Formula & System & Method & Remark & Integrated IR absorption intensity per cell, polarised along the surface normal [km/mol] \\
\hline
α-cristobalite SiO2(101) with 4.9 single silanols per nm² & band of the torsion of OH bonded to Hf (one mode per cell) at the reacting site after the step Hf-O-H* + SiH3(NiPr2) → Hf-O-SiH3* + HNiPr2 (earlier: HfCl4 binds at O-H and loses Cl as HCl, then H2O replaces the grafted group's Cl with OH, releasing HCl (three times)), 1.6 nm² cell & rev-vdW-DF2 & not checked against measurements; the product may have lower forms; less sure, as it couples to atoms that were held & 8.8 \\
otherwise H-terminated Si(001)-2×1 & band of the rock of SiH3 bonded to Si (2 modes per cell) at the reacting site after the step Si2H6(g) → SiH3* + SiH3* (at neighbouring atoms of two dimers in one row (bare Si and bare Ge)), 2.4 nm² cell & GGA-PBEsol & not checked against measurements; the product may have lower forms & 1.3 \\